Computed values

monoclinic AlInSe3 (space group No. 12) (+3% uniaxial strain along [100]) was studied in SevenNet-0 (machine-learned potential), where its energy relative to the unstrained cell equals 1.694 meV/atom and its uniaxial stress, positive in tension equals 0.758 GPa.